compound & space group & case & functional & remark & surface energy [J/m²] \\
\hline
ordered PbS$_{0.5}$Se$_{0.5}$(11$\bar{2}$0) & R$\bar{3}$m, No. 166 & 6.4 Å thick & DFT-PBE & doubtful: it includes the strain energy of another functional's geometry & 0.50 \\
Pt2Si3 & P63/mmc & (0001) surface, 12.0 Å film & PW91 & doubtful: it includes the strain energy of another functional's geometry & 1.08 \\